Relaxed structures from a DFT study of these cases:
- bis(tert-butylimido)bis(dimethylamido)molybdenum adsorbed on a full inhibitor layer of acetic acid (bound by AcOH + OH* → C2H3O2* + H2O; 5.4 per nm²) on amorphous Al2O3 with 7.2 OH per nm²
- the reaction [C2H3O2]* + Mo(NtBu)2(NMe2)2 → NMe2* + [C2H3O2]Mo(NtBu)2(NMe2)* (Mo(NtBu)2(NMe2)2 = bis(tert-butylimido)bis(dimethylamido)molybdenum) at a full inhibitor layer of acetic acid (bound by AcOH + OH* → C2H3O2* + H2O; 5.4 per nm²) on amorphous Al2O3 with 7.2 OH per nm²
- the reaction O-H* + Mo(NtBu)2(NMe2)2 → O-Mo(NtBu)2(NMe2)* + HNMe2 (Mo(NtBu)2(NMe2)2 = bis(tert-butylimido)bis(dimethylamido)molybdenum) at a full inhibitor layer of acetic acid (bound by AcOH + OH* → C2H3O2* + H2O; 5.4 per nm²) on amorphous Al2O3 with 7.2 OH per nm²
- bis(tert-butylimido)bis(dimethylamido)molybdenum adsorbed on a full inhibitor layer of acetic acid (bound by AcOH + OH* → C2H3O2* + H2O; 5.4 per nm²), less one molecule per cell, on amorphous Al2O3 with 7.2 OH per nm²
- the reaction [C2H3O2]* + Mo(NtBu)2(NMe2)2 → NMe2* + [C2H3O2]Mo(NtBu)2(NMe2)* (Mo(NtBu)2(NMe2)2 = bis(tert-butylimido)bis(dimethylamido)molybdenum) at a full inhibitor layer of acetic acid (bound by AcOH + OH* → C2H3O2* + H2O; 5.4 per nm²), less one molecule per cell, on amorphous Al2O3 with 7.2 OH per nm²
- the reaction O-H* + Mo(NtBu)2(NMe2)2 → O-Mo(NtBu)2(NMe2)* + HNMe2 (Mo(NtBu)2(NMe2)2 = bis(tert-butylimido)bis(dimethylamido)molybdenum) at a full inhibitor layer of acetic acid (bound by AcOH + OH* → C2H3O2* + H2O; 5.4 per nm²), less one molecule per cell, on amorphous Al2O3 with 7.2 OH per nm²

They can include metastable forms and reference structures, such as a clean host or a free molecule. Learned potentials proposed many of the starting structures, and made any amorphous part.

A slab (Al36C24H56MoN4O67), relaxed in r2SCAN+rVV10 with the first 52 atoms held:
188
Lattice="10.3634 0 0 -0.0736 10.699 0 0 0 32.5" pbc="T T F"
H 0.559 4.656 6
H 9.607 0.713 6.199
H 5.632 10.403 6.731
O 0.467 5.129 6.829
O 9.748 10.666 6.761
H 9.216 6.821 7.071
O 5.081 10.394 7.52
H 5.85 3.325 7.611
H 1.074 0.032 7.696
O 8.667 6.339 7.703
O 9.895 2.857 7.856
O 7.309 9.059 7.923
O 7.394 1.112 8.008
O 5.21 2.731 8.013
O 2.407 3.369 8.13
Al 9.449 4.684 8.081
Al 1.776 5.05 8.104
O 2.843 6.349 8.106
Al 8.641 10.293 8.097
O 1.708 0.529 8.281
Al 1.059 2.227 8.485
Al 5.694 1.061 8.626
O 7.882 4.029 8.639
O 9.609 8.793 8.656
Al 8.473 2.212 8.85
Al 5.698 9.097 8.78
Al 8.071 7.672 8.858
O 3.776 9.044 9.201
Al 3.864 3.176 9.336
O 0.419 4.942 9.326
O 9.387 0.712 9.424
Al 3.141 7.388 9.432
O 4.031 1.361 9.509
O 6.329 7.542 9.528
Al 2.936 10.63 9.5
O 5.972 10.427 9.972
Al 6.879 4.149 10.114
O 0.801 2.328 10.245
O 5.134 4.168 10.174
Al 10.305 8.272 10.16
O 1.593 7.613 10.329
O 9.011 7.104 10.36
O 7.605 2.534 10.503
O 2.728 4.054 10.619
Al 0.226 0.58 10.739
O 4.096 6.629 10.674
Al 0.954 4.024 10.781
O 1.936 10.629 10.955
O 7.274 5.504 11.122
Al 5.875 6.843 11.183
O 9.971 9.604 11.252
Al 4.009 4.947 11.604
Al 5.891 10.153 11.625
Al 8.891 5.901 11.666
O 10.038 4.525 11.906
Al 8.074 1.898 12.085
Al 2.008 7.335 12.117
O 6.401 8.501 12.118
O 9.738 1.286 12.236
O 6.906 0.646 12.523
O 2.44 5.676 12.545
O 5.286 5.941 12.626
O 4.46 10.625 12.578
Al 2.575 10.479 12.684
O 0.35 7.512 12.77
O 4.424 3.643 12.899
Al 10.076 9.154 12.933
O 2.902 8.617 13.038
O 7.71 3.251 13.156
O 2.353 1.488 13.317
O 8.592 5.932 13.408
O 0.889 10.264 13.546
Al 0.452 1.28 13.72
Al 6.06 3.558 13.704
Al 9.478 4.314 13.782
Al 6.943 8.611 13.845
Al 5.653 0.485 13.927
O 8.714 8.585 13.927
Al 3.555 2.526 14.078
O 0.154 2.927 14.241
Al 2.133 5.384 14.264
Al 5.096 6.175 14.333
Al 9.681 6.96 14.426
O 5.335 2.087 14.486
O 0.436 5.54 14.596
O 5.492 7.883 14.587
Al 3.679 8.361 14.668
O 6.801 10.169 14.749
O 3.419 6.51 14.824
O 6.11 4.869 14.944
O 2.724 3.851 14.954
O 4.147 10.262 15.081
O 9.554 0.921 15.267
O 8.702 4.016 15.509
O 0.428 8.065 15.479
H 2.096 3.549 15.669
Al 8.14 10.64 15.806
O 3.293 1.416 15.879
Al 9.765 2.64 15.913
O 8.41 6.686 15.853
Al 7.511 5.155 16.021
O 2.484 8.604 16.028
C 3.772 0.303 16.089
C 1.418 7.933 16.233
H 8.224 7.511 16.344
O 0.951 3.036 16.755
O 8.379 9.185 16.834
O 7.276 0.973 16.966
O 5.674 6.579 17.178
H 0.57 6.296 17.308
C 1.387 7.008 17.402
H 2.339 6.48 17.485
H 4.389 9.547 17.524
C 3.891 10.512 17.486
O 8.857 2.414 17.572
O 6.925 4.829 17.692
C 7.797 1.793 17.801
C 1.576 3.001 17.919
H 4.561 0.568 18.004
C 5.936 5.653 17.951
H 2.924 10.453 17.985
C 8.783 9.246 18.095
O 2.471 3.789 18.17
H 1.258 7.599 18.315
H 0.844 1.023 18.407
H 9.075 7.146 18.399
O 9.273 10.252 18.58
H 7.489 7.74 18.837
C 1.144 1.948 18.898
H 6.077 2.398 18.859
H 4.383 4.636 18.944
C 8.554 7.982 18.868
C 7.067 1.995 19.084
C 5.145 5.383 19.189
H 0.261 2.306 19.432
H 0.38 5.253 19.538
H 4.633 6.287 19.511
H 6.94 1.027 19.57
H 1.941 1.776 19.617
H 7.599 2.683 19.731
H 8.459 4.877 19.943
H 8.89 8.088 19.896
H 1.258 9.381 19.855
H 5.778 4.99 19.983
H 2.726 10.189 20.437
C 0.592 5.369 20.611
H 2.59 8.424 20.551
C 2.035 9.362 20.623
H 1.39 6.101 20.732
H 6.295 7.831 20.694
H 0.962 4.396 20.965
C 8.641 4.919 21.028
H 7.748 9.929 21.046
H 10.225 0.051 21.27
N 9.764 5.781 21.325
H 8.829 3.889 21.371
H 7.738 5.281 21.521
H 4.981 8.643 21.562
C 5.861 8.007 21.679
H 1.246 0.964 21.898
H 6.4 10.68 21.931
C 1.4 9.51 22.012
C 7.283 10.042 22.027
C 0.621 0.081 22.053
H 5.546 7.046 22.091
N 0.599 8.348 22.274
C 6.889 8.677 22.598
Mo 9.689 7.207 22.678
N 8.037 7.816 22.697
H 7.999 10.535 22.685
H 3.155 10.431 22.908
H 0.129 0.171 23.023
H 3.098 8.664 23.067
C 2.497 9.574 23.084
C 6.295 8.852 24.001
H 5.413 9.497 23.961
H 2.053 9.675 24.076
H 1.78 6.733 24.298
H 5.997 7.886 24.412
N 10.064 6.526 24.485
H 7.031 9.302 24.67
H 8.057 6.251 25.018
C 1.039 6.408 25.027
H 1.262 5.368 25.304
C 9.052 6.129 25.442
H 9.177 5.077 25.736
H 1.154 7.021 25.933
H 9.117 6.734 26.359

A slab (Al36C24H56MoN4O67), relaxed in r2SCAN+rVV10 with the first 52 atoms held:
188
Lattice="10.3634 0 0 -0.0736 10.699 0 0 0 32.5" pbc="T T F"
H 0.559 4.656 6
H 9.607 0.713 6.199
H 5.632 10.403 6.731
O 0.467 5.129 6.829
O 9.748 10.666 6.761
H 9.216 6.821 7.071
O 5.081 10.394 7.52
H 5.85 3.325 7.611
H 1.074 0.032 7.696
O 8.667 6.339 7.703
O 9.895 2.857 7.856
O 7.309 9.059 7.923
O 7.394 1.112 8.008
O 5.21 2.731 8.013
O 2.407 3.369 8.13
Al 9.449 4.684 8.081
Al 1.776 5.05 8.104
O 2.843 6.349 8.106
Al 8.641 10.293 8.097
O 1.708 0.529 8.281
Al 1.059 2.227 8.485
Al 5.694 1.061 8.626
O 7.882 4.029 8.639
O 9.609 8.793 8.656
Al 8.473 2.212 8.85
Al 5.698 9.097 8.78
Al 8.071 7.672 8.858
O 3.776 9.044 9.201
Al 3.864 3.176 9.336
O 0.419 4.942 9.326
O 9.387 0.712 9.424
Al 3.141 7.388 9.432
O 4.031 1.361 9.509
O 6.329 7.542 9.528
Al 2.936 10.63 9.5
O 5.972 10.427 9.972
Al 6.879 4.149 10.114
O 0.801 2.328 10.245
O 5.134 4.168 10.174
Al 10.305 8.272 10.16
O 1.593 7.613 10.329
O 9.011 7.104 10.36
O 7.605 2.534 10.503
O 2.728 4.054 10.619
Al 0.226 0.58 10.739
O 4.096 6.629 10.674
Al 0.954 4.024 10.781
O 1.936 10.629 10.955
O 7.274 5.504 11.122
Al 5.875 6.843 11.183
O 9.971 9.604 11.252
Al 4.009 4.947 11.604
Al 5.891 10.153 11.625
Al 8.891 5.901 11.666
O 10.038 4.525 11.906
Al 8.075 1.898 12.085
Al 2.009 7.334 12.117
O 6.4 8.501 12.119
O 9.739 1.286 12.237
O 6.906 0.645 12.524
O 2.441 5.676 12.547
O 5.286 5.941 12.627
O 4.461 10.627 12.577
Al 2.576 10.479 12.684
O 0.351 7.512 12.77
O 4.426 3.642 12.898
Al 10.077 9.154 12.932
O 2.904 8.617 13.035
O 7.71 3.25 13.158
O 2.354 1.488 13.317
O 8.593 5.933 13.407
O 0.891 10.264 13.544
Al 0.454 1.281 13.719
Al 6.059 3.557 13.707
Al 9.479 4.315 13.781
Al 6.944 8.614 13.847
Al 5.654 0.484 13.927
O 8.715 8.587 13.927
Al 3.555 2.527 14.075
O 0.158 2.93 14.237
Al 2.135 5.386 14.267
Al 5.098 6.176 14.334
Al 9.681 6.961 14.426
O 5.332 2.086 14.489
O 0.437 5.541 14.597
O 5.495 7.883 14.589
Al 3.68 8.365 14.666
O 3.421 6.513 14.827
O 6.805 10.173 14.753
O 6.109 4.869 14.947
O 2.728 3.85 14.955
O 4.151 10.257 15.074
O 9.563 0.924 15.267
O 8.704 4.016 15.507
O 0.422 8.07 15.477
H 2.096 3.55 15.668
Al 8.15 10.64 15.806
O 3.291 1.4 15.893
Al 9.774 2.645 15.911
O 8.409 6.686 15.852
Al 7.513 5.154 16.024
O 2.478 8.615 16.019
C 3.798 0.299 16.096
C 1.413 7.944 16.23
H 8.222 7.511 16.342
O 0.96 3.046 16.749
O 8.382 9.185 16.835
O 7.297 0.979 16.972
O 5.692 6.572 17.188
H 0.577 6.304 17.311
C 1.383 7.028 17.406
H 2.34 6.513 17.504
H 4.112 9.45 17.546
C 4.036 10.531 17.474
O 8.878 2.421 17.574
H 5.093 0.26 17.698
O 6.94 4.82 17.698
C 7.82 1.798 17.808
C 1.581 3.019 17.916
C 5.954 5.646 17.961
C 8.807 9.248 18.088
H 3.386 0.231 18.18
O 2.45 3.832 18.18
H 1.235 7.626 18.311
H 0.95 1.003 18.367
H 9.023 7.127 18.358
O 9.303 10.255 18.563
C 1.178 1.939 18.876
H 6.07 2.272 18.894
H 7.516 7.802 18.936
C 8.591 7.987 18.872
H 4.403 4.627 18.955
C 7.103 1.987 19.099
C 5.165 5.374 19.2
H 0.257 2.238 19.381
H 0.215 5.3 19.494
H 4.652 6.277 19.525
H 7.095 1.031 19.627
H 1.958 1.806 19.622
H 7.585 2.748 19.703
H 1.301 9.47 19.801
H 9.018 8.075 19.869
H 5.8 4.981 19.993
H 8.35 4.815 20.148
C 0.537 5.39 20.543
H 2.584 8.461 20.518
H 2.767 10.224 20.456
H 1.312 6.152 20.604
C 2.049 9.41 20.595
H 0.98 4.423 20.819
H 6.302 7.753 20.754
H 7.774 9.838 21.047
H 10.247 0.14 21.222
C 8.675 4.808 21.2
H 8.969 3.776 21.448
N 9.779 5.723 21.398
H 4.985 8.59 21.595
C 5.865 7.957 21.732
H 7.828 5.081 21.83
H 1.281 0.999 21.898
H 6.432 10.635 21.901
C 0.627 0.131 22.019
C 1.371 9.536 21.966
C 7.306 9.989 22.022
H 5.549 7.007 22.168
N 0.523 8.395 22.162
C 6.893 8.649 22.635
Mo 9.696 7.213 22.681
H 8.027 10.494 22.665
N 8.03 7.775 22.777
H 0.119 0.213 22.982
H 3.012 8.613 23.048
H 3.112 10.384 22.96
C 2.431 9.537 23.078
H 1.792 6.286 23.869
C 6.291 8.876 24.026
H 5.408 9.517 23.956
H 1.949 9.608 24.054
N 10.176 6.617 24.492
H 5.993 7.925 24.472
H 7.021 9.354 24.682
C 1.194 6.292 24.783
H 1.273 5.298 25.243
H 8.316 6.841 25.42
H 1.643 7.019 25.477
C 9.343 6.592 25.675
H 9.357 5.596 26.142
H 9.702 7.309 26.429

A slab (Al36C24H56MoN4O67), relaxed in r2SCAN+rVV10 with the first 52 atoms held:
188
Lattice="10.3634 0 0 -0.0736 10.699 0 0 0 32.5" pbc="T T F"
H 0.559 4.656 6
H 9.607 0.713 6.199
H 5.632 10.403 6.731
O 0.467 5.129 6.829
O 9.748 10.666 6.761
H 9.216 6.821 7.071
O 5.081 10.394 7.52
H 5.85 3.325 7.611
H 1.074 0.032 7.696
O 8.667 6.339 7.703
O 9.895 2.857 7.856
O 7.309 9.059 7.923
O 7.394 1.112 8.008
O 5.21 2.731 8.013
O 2.407 3.369 8.13
Al 9.449 4.684 8.081
Al 1.776 5.05 8.104
O 2.843 6.349 8.106
Al 8.641 10.293 8.097
O 1.708 0.529 8.281
Al 1.059 2.227 8.485
Al 5.694 1.061 8.626
O 7.882 4.029 8.639
O 9.609 8.793 8.656
Al 8.473 2.212 8.85
Al 5.698 9.097 8.78
Al 8.071 7.672 8.858
O 3.776 9.044 9.201
Al 3.864 3.176 9.336
O 0.419 4.942 9.326
O 9.387 0.712 9.424
Al 3.141 7.388 9.432
O 4.031 1.361 9.509
O 6.329 7.542 9.528
Al 2.936 10.63 9.5
O 5.972 10.427 9.972
Al 6.879 4.149 10.114
O 0.801 2.328 10.245
O 5.134 4.168 10.174
Al 10.305 8.272 10.16
O 1.593 7.613 10.329
O 9.011 7.104 10.36
O 7.605 2.534 10.503
O 2.728 4.054 10.619
Al 0.226 0.58 10.739
O 4.096 6.629 10.674
Al 0.954 4.024 10.781
O 1.936 10.629 10.955
O 7.274 5.504 11.122
Al 5.875 6.843 11.183
O 9.971 9.604 11.252
Al 4.009 4.947 11.604
Al 5.89 10.153 11.625
Al 8.891 5.902 11.666
O 10.038 4.524 11.905
Al 8.074 1.897 12.085
Al 2.007 7.334 12.117
O 6.4 8.5 12.119
O 9.738 1.286 12.235
O 6.905 0.645 12.523
O 2.44 5.676 12.546
O 5.285 5.941 12.626
O 4.46 10.624 12.579
Al 2.575 10.478 12.684
O 0.347 7.51 12.765
O 4.425 3.642 12.9
Al 10.075 9.153 12.932
O 2.901 8.616 13.039
O 7.712 3.251 13.156
O 2.354 1.487 13.319
O 8.591 5.931 13.408
O 0.889 10.263 13.544
Al 0.452 1.28 13.718
Al 6.061 3.558 13.706
Al 9.476 4.311 13.78
Al 6.942 8.612 13.845
Al 5.654 0.485 13.927
O 8.713 8.584 13.928
Al 3.556 2.525 14.08
O 0.155 2.926 14.238
Al 2.133 5.384 14.266
Al 5.096 6.174 14.332
Al 9.682 6.958 14.425
O 5.337 2.086 14.487
O 0.437 5.539 14.596
O 5.493 7.882 14.588
Al 3.677 8.359 14.67
O 3.42 6.509 14.826
O 6.801 10.169 14.75
O 6.111 4.869 14.945
O 2.725 3.849 14.953
O 4.147 10.26 15.081
O 9.553 0.921 15.264
O 8.702 4.014 15.505
O 0.435 8.069 15.465
H 2.094 3.547 15.666
Al 8.143 10.637 15.807
O 3.297 1.413 15.883
Al 9.766 2.64 15.909
O 8.418 6.684 15.856
Al 7.514 5.155 16.021
O 2.487 8.601 16.035
C 3.775 0.3 16.091
C 1.411 7.945 16.236
H 8.226 7.511 16.341
O 0.953 3.036 16.749
O 8.382 9.182 16.834
O 7.283 0.965 16.978
O 5.697 6.576 17.184
H 0.491 6.386 17.369
C 1.357 7.042 17.422
H 2.272 6.448 17.473
H 4.342 9.517 17.521
C 3.904 10.51 17.487
O 8.863 2.414 17.568
O 6.938 4.82 17.693
C 7.804 1.794 17.804
C 1.567 3.042 17.919
H 4.642 0.529 17.972
C 5.952 5.645 17.954
H 2.953 10.523 18.018
C 8.798 9.248 18.09
O 2.454 3.845 18.154
H 1.311 7.65 18.33
H 8.969 7.128 18.39
H 0.84 1.077 18.462
O 9.315 10.247 18.559
C 1.134 2.017 18.926
H 6.076 2.367 18.871
H 4.394 4.623 18.934
H 7.46 7.835 18.919
C 8.539 8.001 18.883
C 7.082 2.003 19.09
C 5.155 5.368 19.186
H 0.249 2.389 19.448
H 4.64 6.269 19.513
H 6.995 1.043 19.601
H 0.488 5.331 19.607
H 1.93 1.87 19.653
H 7.601 2.724 19.713
H 8.94 8.088 19.89
H 1.228 9.464 19.872
H 8.558 4.913 19.962
H 5.786 4.972 19.981
H 2.672 10.313 20.455
H 2.578 8.547 20.585
C 2.001 9.471 20.645
C 0.674 5.434 20.684
H 1.457 6.176 20.834
H 6.243 7.712 20.756
H 1.051 4.462 21.034
H 7.651 9.853 20.98
C 8.722 4.941 21.05
H 10.152 0.1 21.261
H 8.925 3.909 21.378
N 9.825 5.819 21.38
H 7.805 5.278 21.534
H 4.923 8.509 21.629
C 5.83 7.911 21.745
H 6.292 10.604 21.847
H 1.133 1.062 21.902
C 1.354 9.615 22.029
C 7.197 10.001 21.962
C 0.535 0.159 22.054
H 5.565 6.956 22.203
N 0.584 8.433 22.298
C 6.858 8.655 22.606
H 7.906 10.551 22.581
Mo 9.7 7.266 22.707
N 8.033 7.83 22.713
H 3.077 10.592 22.924
H 0.028 0.236 23.017
H 3.066 8.827 23.104
C 2.442 9.721 23.106
C 6.293 8.88 24.013
H 5.393 9.498 23.964
H 1.987 9.82 24.093
H 1.793 6.922 24.365
N 10.086 6.632 24.529
H 6.033 7.927 24.477
H 7.031 9.381 24.641
H 8.088 6.272 25.046
C 1.059 6.563 25.083
H 1.321 5.531 25.356
C 9.084 6.192 25.477
H 9.251 5.147 25.772
H 1.138 7.173 25.995
H 9.117 6.8 26.393

A slab (Al36C12H26O67), relaxed in r2SCAN+rVV10 with the first 52 atoms held:
141
Lattice="10.3634 0 0 -0.0736 10.699 0 0 0 27.5" pbc="T T F"
H 0.559 4.656 6
H 9.607 0.713 6.199
H 5.632 10.403 6.731
O 0.467 5.129 6.829
O 9.748 10.666 6.761
H 9.216 6.821 7.071
O 5.081 10.394 7.52
H 5.85 3.325 7.611
H 1.074 0.032 7.696
O 8.667 6.339 7.703
O 9.895 2.857 7.856
O 7.309 9.059 7.923
O 7.394 1.112 8.008
O 5.21 2.731 8.013
O 2.407 3.369 8.13
Al 9.449 4.684 8.081
Al 1.776 5.05 8.104
O 2.843 6.349 8.106
Al 8.641 10.293 8.097
O 1.708 0.529 8.281
Al 1.059 2.227 8.485
Al 5.694 1.061 8.626
O 7.882 4.029 8.639
O 9.609 8.793 8.656
Al 8.473 2.212 8.85
Al 5.698 9.097 8.78
Al 8.071 7.672 8.858
O 3.776 9.044 9.201
Al 3.864 3.176 9.336
O 0.419 4.942 9.326
O 9.387 0.712 9.424
Al 3.141 7.388 9.432
O 4.031 1.361 9.509
O 6.329 7.542 9.528
Al 2.936 10.63 9.5
O 5.972 10.427 9.972
Al 6.879 4.149 10.114
O 0.801 2.328 10.245
O 5.134 4.168 10.174
Al 10.305 8.272 10.16
O 1.593 7.613 10.329
O 9.011 7.104 10.36
O 7.605 2.534 10.503
O 2.728 4.054 10.619
Al 0.226 0.58 10.739
O 4.096 6.629 10.674
Al 0.954 4.024 10.781
O 1.936 10.629 10.955
O 7.274 5.504 11.122
Al 5.875 6.843 11.183
O 9.971 9.604 11.252
Al 4.009 4.947 11.604
Al 5.891 10.151 11.624
Al 8.891 5.905 11.669
O 10.038 4.526 11.906
Al 8.073 1.896 12.085
Al 2.003 7.331 12.116
O 6.402 8.5 12.12
O 9.737 1.285 12.235
O 6.905 0.643 12.524
O 2.441 5.677 12.549
O 5.285 5.942 12.627
O 4.459 10.621 12.576
Al 2.575 10.475 12.685
O 0.339 7.505 12.757
O 4.427 3.641 12.895
Al 10.074 9.15 12.931
O 2.895 8.612 13.042
O 7.709 3.249 13.156
O 2.355 1.484 13.318
O 8.59 5.931 13.412
O 0.888 10.261 13.544
Al 0.451 1.277 13.717
Al 6.06 3.556 13.705
Al 9.481 4.312 13.78
Al 6.94 8.615 13.849
Al 5.65 0.483 13.926
O 8.713 8.586 13.934
Al 3.555 2.527 14.072
O 0.159 2.925 14.234
Al 2.135 5.385 14.271
Al 5.098 6.175 14.334
Al 9.685 6.958 14.427
O 5.331 2.084 14.486
O 0.437 5.537 14.598
O 5.491 7.884 14.589
Al 3.67 8.356 14.673
O 3.422 6.508 14.832
O 6.8 10.174 14.756
O 2.726 3.847 14.949
O 6.114 4.87 14.944
O 4.139 10.255 15.075
O 9.556 0.919 15.263
O 0.454 8.067 15.44
O 8.706 4.009 15.504
H 2.096 3.542 15.664
Al 8.146 10.637 15.81
O 3.296 1.404 15.894
Al 9.78 2.64 15.908
O 8.433 6.683 15.868
Al 7.521 5.154 16.017
C 3.783 0.295 16.094
O 2.496 8.588 16.06
H 8.225 7.51 16.345
C 1.387 7.996 16.269
O 0.973 3.03 16.74
O 8.352 9.18 16.849
O 7.302 0.97 16.993
O 5.718 6.587 17.174
H 0.307 6.668 17.547
C 1.24 7.224 17.538
H 4.381 9.508 17.505
C 3.951 10.505 17.484
O 8.892 2.414 17.57
H 2.083 6.535 17.637
O 6.952 4.829 17.696
C 7.831 1.801 17.813
H 4.715 0.518 17.942
C 1.583 3.056 17.914
C 5.983 5.672 17.959
H 3.02 10.533 18.05
O 2.448 3.881 18.149
C 8.728 9.276 18.116
H 1.279 7.918 18.383
H 0.833 1.097 18.455
H 8.591 7.166 18.53
O 9.334 10.239 18.549
C 1.172 2.02 18.921
H 6.101 2.355 18.891
H 4.404 4.742 18.997
H 7.209 8.117 19.03
C 8.301 8.119 18.976
C 7.12 2.024 19.103
C 5.217 5.441 19.221
H 0.324 2.409 19.49
H 7.067 1.075 19.639
H 1.994 1.843 19.612
H 4.767 6.372 19.563
H 7.63 2.773 19.7
H 5.85 5.006 19.993
H 8.726 8.213 19.971

A slab (Al36C24H56MoN4O67), relaxed in r2SCAN+rVV10 with the first 52 atoms held:
188
Lattice="10.3634 0 0 -0.0736 10.699 0 0 0 32.5" pbc="T T F"
H 0.559 4.656 6
H 9.607 0.713 6.199
H 5.632 10.403 6.731
O 0.467 5.129 6.829
O 9.748 10.666 6.761
H 9.216 6.821 7.071
O 5.081 10.394 7.52
H 5.85 3.325 7.611
H 1.074 0.032 7.696
O 8.667 6.339 7.703
O 9.895 2.857 7.856
O 7.309 9.059 7.923
O 7.394 1.112 8.008
O 5.21 2.731 8.013
O 2.407 3.369 8.13
Al 9.449 4.684 8.081
Al 1.776 5.05 8.104
O 2.843 6.349 8.106
Al 8.641 10.293 8.097
O 1.708 0.529 8.281
Al 1.059 2.227 8.485
Al 5.694 1.061 8.626
O 7.882 4.029 8.639
O 9.609 8.793 8.656
Al 8.473 2.212 8.85
Al 5.698 9.097 8.78
Al 8.071 7.672 8.858
O 3.776 9.044 9.201
Al 3.864 3.176 9.336
O 0.419 4.942 9.326
O 9.387 0.712 9.424
Al 3.141 7.388 9.432
O 4.031 1.361 9.509
O 6.329 7.542 9.528
Al 2.936 10.63 9.5
O 5.972 10.427 9.972
Al 6.879 4.149 10.114
O 0.801 2.328 10.245
O 5.134 4.168 10.174
Al 10.305 8.272 10.16
O 1.593 7.613 10.329
O 9.011 7.104 10.36
O 7.605 2.534 10.503
O 2.728 4.054 10.619
Al 0.226 0.58 10.739
O 4.096 6.629 10.674
Al 0.954 4.024 10.781
O 1.936 10.629 10.955
O 7.274 5.504 11.122
Al 5.875 6.843 11.183
O 9.971 9.604 11.252
Al 4.009 4.947 11.604
Al 5.893 10.16 11.635
Al 8.877 5.875 11.659
O 10.02 4.527 11.899
Al 8.095 1.927 12.093
Al 2.067 7.338 12.084
O 6.383 8.501 12.13
O 9.747 1.287 12.222
O 6.937 0.66 12.501
O 2.433 5.668 12.507
O 5.31 5.922 12.614
O 4.487 10.652 12.642
Al 2.586 10.494 12.691
O 0.424 7.588 12.778
O 4.417 3.662 12.943
Al 10.065 9.222 12.932
O 2.953 8.613 12.979
O 7.723 3.281 13.182
O 2.331 1.51 13.272
O 8.583 5.972 13.438
O 0.904 10.272 13.582
Al 0.413 1.297 13.729
Al 6.064 3.576 13.754
Al 5.753 0.524 13.919
Al 9.377 4.309 13.885
Al 6.933 8.597 13.866
O 8.722 8.557 13.89
Al 3.56 2.484 14.097
Al 2.156 5.306 14.217
Al 9.835 6.97 14.198
O 0.086 2.934 14.278
Al 5.149 6.125 14.327
O 5.361 2.086 14.494
O 0.453 5.51 14.507
O 5.505 7.832 14.62
Al 3.647 8.272 14.629
O 6.793 10.15 14.746
O 3.462 6.423 14.757
O 2.664 3.784 14.952
O 6.15 4.871 15.005
O 9.417 0.907 15.108
O 3.956 10.093 15.179
O 8.642 4.03 15.642
O 3.248 1.39 15.737
H 2.073 3.478 15.685
O 0.075 7.766 15.705
O 2.171 8.347 15.713
Al 9.67 2.559 15.921
Al 8.223 10.449 15.854
C 3.387 0.189 16.003
C 1.256 7.606 16.151
Al 7.174 4.554 16.51
O 8.015 8.703 16.611
O 0.856 2.826 16.823
H 2.455 6.044 16.978
H 4.432 8.087 16.961
H 1.652 10.309 17.142
O 7.355 0.588 17.157
O 6.283 3.157 17.19
O 4.37 4.311 17.245
C 1.524 6.576 17.182
H 0.708 5.868 17.264
O 9.622 9.986 17.252
C 2.731 10.405 17.287
H 4.708 6.365 17.369
C 9.011 8.894 17.406
O 8.834 2.195 17.549
C 5.054 3.362 17.598
H 3.132 9.457 17.619
H 6.612 7.74 17.737
C 4.639 7.375 17.765
C 7.919 1.424 17.935
O 7.288 5.631 17.858
H 2.962 0.475 18.033
C 1.089 2.958 18.125
H 9.298 6.915 18.075
H 1.664 7.066 18.147
H 5.519 9.817 18.216
H 4.908 1.352 18.306
N 5.874 7.744 18.443
H 0.527 0.872 18.485
H 3.822 7.406 18.483
C 9.354 7.932 18.457
C 4.573 2.348 18.588
O 1.51 3.992 18.602
H 3.497 2.408 18.683
H -0.046 8.167 18.899
C 0.852 1.76 19.016
C 5.778 9.091 18.993
H 9.386 4.846 19.227
H 8.597 7.98 19.246
C 7.579 1.448 19.376
H 6.739 9.369 19.421
H 6.691 0.868 19.598
H 1.761 1.559 19.587
H 5.02 2.597 19.552
H 0.092 2.04 19.744
H 7.472 2.495 19.681
Mo 6.679 6 19.753
H 2.564 6.072 19.817
H 5.028 9.113 19.786
H 8.431 1.026 19.919
C 9.155 4.587 20.261
H 3.011 3.786 20.401
N 7.73 4.421 20.444
N 5.12 5.517 20.391
H 9.692 3.662 20.5
H 3.279 7.448 20.716
C 2.907 6.423 20.79
N 7.389 7.211 20.843
H 9.571 5.379 20.913
H 9.075 9.414 20.853
C 4.001 5.483 21.311
C 3.42 4.065 21.37
H 9.919 7.966 21.429
H 2.056 6.41 21.476
H 6.734 9.858 21.505
H 4.181 3.344 21.675
C 7.44 3.801 21.718
C 9.156 8.705 21.68
H 7.995 2.856 21.823
H 6.375 3.582 21.797
C 7.811 8.018 21.965
H 2.611 4.036 22.104
C 6.776 9.107 22.293
H 5.779 8.683 22.415
H 7.721 4.43 22.575
H 9.483 9.257 22.565
C 4.441 5.917 22.71
H 4.872 6.917 22.678
H 8.767 6.373 23.007
H 5.193 5.232 23.104
C 7.992 7.116 23.197
H 7.053 9.611 23.222
H 3.587 5.924 23.39
H 7.064 6.598 23.431
H 8.289 7.716 24.062
